Computed values

Compound & Symmetry & System & Functional & Ionization potential [eV] \\
\hline
In5N2PAs2 & R3m & (11-20) surface, 3.9 Å film & DFT (PBEsol) & 5.3 \\
K2Na2HgAs2 & R-3m & (0001) surface, 9.4 Å film & HSE06 hybrid DFT & 2.4 \\
calcium silver sulfide (CaAg$_2$S$_2$) & P-3m1 & (11-20) surface plane, 4.1 Å thick & DFT (PBEsol) & 4.7 \\
CuGaSTe & Cc & (010) surface plane, 12.0 Å thick & BEEF-vdW & 5.3 \\